Computed values

1. wurtzite AlN (P63mc), B on Al's site next to interstitial N, charge 0, spin 1/2, about Cs symmetry, nucleus: Al with 4 N at 1.86 to 1.88 Å, 2.93 Å from the atom with the most spin: DD-PBE0 on HSE06 geometries aluminum-27 nuclear quadrupole coupling eQV_zz/h 5.56 MHz, atomic spin population (Voronoi partitioning) 0.003 electrons
2. alpha-alumina, Ta_Al defect, charge 0, spin 1, about C3 symmetry, nucleus: Al with 6 O at 1.84 to 2.00 Å, 3.5 Å from the atom with the most spin, mean of 3 alike: r2SCAN on HSE06 geometries aluminum-27 nuclear quadrupole coupling eQV_zz/h -4.86 MHz, atomic spin population (Voronoi partitioning) 0.004 electrons